Calculated properties

At the PBE0@PBE level, AlInO3 [R3c] (+1.5% biaxial strain in the (0001) plane) shows a calculated energy gap of 4.35 eV. At the HSE06@PBE level, Hf2GeSiO8 [Pm] (+4.5% shear strain between [001] and [010]) shows a calculated energy gap of 4.45 eV. According to HSE06@PBE, Ge2ZrSnO6 [R3m] (at 9 GPa) has a calculated energy gap of 3.82 eV. At the r²SCAN level, Ti4Si3Ge [Pmmm] shows a calculated energy gap of 0.00 eV. At the r²SCAN level, tetragonal PbTiO3 [P4mm] shows a calculated energy gap of 2.01 eV. According to HSE06@PBE, Al4SnCdO8 [F-43m] has a calculated energy gap of 2.04 eV. According to LDA, MoW3GeSi7 [Cm] (+2.4% biaxial strain in the (001) plane, other dimensions held) has a calculated energy gap of 0.00 eV. According to rev-vdW-DF2, 1T-PtSe2 [P-3m1] (+1% uniaxial strain along [0001]) has a calculated energy gap of 0.00 eV. As measured, PtSe2 (1T, P-3m1) has a band gap of 0.62 eV (film, bilayer, scanning tunneling spectroscopy). According to mBJ, NbAlPb2O6 [P4/mmm] has a calculated energy gap of 1.32 eV. At the PW91 level, Pd2Ni2SiGe3 [Pm] shows a calculated energy gap of 0.00 eV. At the HSEsol level, HfSe2 [P-3m1] (at 2 GPa) (remark: doubtful: the step to a band edge, which was taken from another method's bands, may not hold here) shows a calculated energy gap of 0.52 eV. Measurements on HfSe2 (P-3m1) find a band gap of 1.13 eV (n-type). According to HSE06@PBE, Al2BN3 [P63mc] (at 8 GPa) has a calculated energy gap of 5.79 eV.